Computed values

* CrCo3 (Pm-3m): DFT (r2SCAN) elastic constant C44 208.0 GPa, Poisson's ratio (Hill average) 0.262, longitudinal speed of sound in a polycrystal 7.416 km/s, transverse speed of sound in a polycrystal 4.212 km/s, elastic Debye temperature 643.2 K